Computed values

| compound | symmetry | case | functional | remark | quadrupolar coupling constant χ of oxygen-17 [MHz] | spin-up minus spin-down electron count in the atom's Voronoi cell [electrons] |
|---|---|---|---|---|---|---|
| polar orthorhombic HfO₂ | No. 29 | nearest-neighbor Ti_Hf–C_O pair, charge -1, spin 1/2, on the O site with 3 Hf at a mean 2.10 Å, about C1 symmetry, nucleus: O with 4 Hf at 2.13 to 2.25 Å, 2.86 Å from the atom with the most spin | r2SCAN on HSE06 geometries | this charge is never the stable one; the electron may be partly the host's own | -1.25 | 0.023 |